Simulation summary

With vdW-DF-cx, we obtain for monoclinic Al3InNP3 [Cm, monoclinic] (remark: doubtful: it includes the strain energy of another functional's geometry) a formation energy referenced to the Cm phases of In4NP3 and Al4NP3 of -27.03 meV per atom.
Experiment gives unstrained C (diamond, Fd-3m) a smallest direct gap of 7.3 eV. With evGW0@r2SCAN, we obtain for C [Fd-3m] (+1.12% shear strain between [001] and [110]) a calculated minimum direct energy gap of 7.460 eV.
Calculations on orthorhombic magnesium peroxide [Pnnm, orthorhombic] with r²SCAN yield a direction-averaged lattice contribution to the thermal conductivity at 300 K of 45.00 W m⁻¹ K⁻¹ and an isotopically pure lattice thermal conductivity κ_pure at 300 K, averaged over x, y and z of 47.61 W m⁻¹ K⁻¹.
Calculations on Rb3AuBr2 [Immm] (on the lattice of Rb3AuI2) with r²SCAN yield a calculated minimum direct energy gap of 3.729 eV.
Calculations on VS2 [P63mc] with rVV10 yield a lowest ω_opt(Γ) (< 0 if imaginary) of 30.85 cm^-1.
With r2SCAN+SOC, we obtain for orthorhombic Mo2SnP [Pmn21, orthorhombic] (in the Mo2AsP lattice) a calculated band gap of 0.0 eV.
With OFR2, we obtain for tetragonal Ti3RuCu4 [P4/mmm, tetragonal] a density of electronic states g(E) within roughly 0.2 eV on either side of the Fermi level of 0.436 states/eV per atom, a spin polarisation of the electronic states near the Fermi level of 1.96 % and a highest spin moment of any atom of 0.351 μB.
Calculations on cubic discandium carbide [Fd-3m, cubic] with GGA-PBEsol yield a volume of 17 Å^3/atom.
Calculations on monoclinic MoPAs [C2/m, monoclinic] with PET-MAD-S 1.6 (machine-learned potential) yield a volume of 16 Å^3/atom.
When AgInSe2 (I-42d) is measured, the formation enthalpy is -241.8 kJ/mol. With PBEsol+D3, we obtain for chalcopyrite silver indium selenide (remark: doubtful: it includes the strain energy of another functional's geometry) a ΔEf of -0.4 eV atom⁻¹.
With r²SCAN, we obtain for Na3TeF [Pm-3m] a calculated minimum direct energy gap of 3.337 eV.
With HSE06, we obtain for tetragonal BeZnSnSiP4 [I-4, tetragonal] (in the BeCdSnSiP4 lattice) a calculated minimum direct energy gap of 2.137 eV.
Calculations on tetragonal RuLiZn2 [P4/mmm, tetragonal] with vdW-DF3-opt1 yield a calculated band gap of 0.0 eV.
With HSE06, we obtain for Nb5In [P4/mmm] (+1.2% biaxial strain in the (001) plane) (remark: without LO-TO splitting) an ω_max(Γ) of 226 cm^-1.
With DD-PBE0, we obtain for tetragonal beryllium selenate [I-4, tetragonal] a calculated band gap of 8.8 eV.
With Stillinger-Weber (force field), we obtain for rhombohedral Cd2Hg2SeTe3 [R3m, rhombohedral] a volume of 32 Å^3/atom.
With r²SCAN, we obtain for tetragonal Ba2LaAgF8 [I4/mmm, tetragonal] (remark: doubtful) a mh* (harmonic average over directions) of 9.020 m_e.
Calculations on tetragonal LiLa2CuO2Se2 [P-4m2, tetragonal] with r2SCAN+D3(BJ)-ATM yield a static dielectric constant κ of 17.
With MACE-MPA-0 (machine-learned potential), we obtain for tetragonal SrCu2SiSe4 [I-42m, tetragonal] (in the CaCu2SiSe4 lattice) a lowest ω_opt(Γ) (< 0 if imaginary) of 24.19 cm^-1.
With r²SCAN, we obtain for In2Ga [C2/m] (on the lattice of In2Sn) a calculated band gap of 0.0 eV.
Calculations on trigonal FrRbAg2Te2 [P-3m1, trigonal] (at 3 GPa) with HISS yield a lowest ω_opt(Γ) (< 0 if imaginary) of 44.97 cm^-1.
With GGA-PBEsol, we obtain for trigonal MgHg2STe2 [P3m1, trigonal] a c44 of 11.64 GPa, a νH of 0.354, a polycrystalline longitudinal sound velocity of 3.084 km s⁻¹, a vt (polycrystal) of 1.466 km s⁻¹ and a θD^el of 157.2 K.
With r²SCAN, we obtain for tetragonal LuNi2Si2 [I4/mmm, tetragonal] (under uniaxial strain of +2% in the [100] direction, other dimensions fixed) a ⟨dNN⟩ of 2.423 Å, a smallest first-neighbour distance of lutetium of 3.020 Å and a d_max from Lu to its first coordination shell of 3.094 Å.
As measured, MgI2 (trigonal, P-3m1) has a formation enthalpy of -364 kJ/mol. With r2SCAN+D3(BJ), we obtain for rhombohedral magnesium iodide [R-3m, rhombohedral] a ΔEf of -1.5 eV atom⁻¹.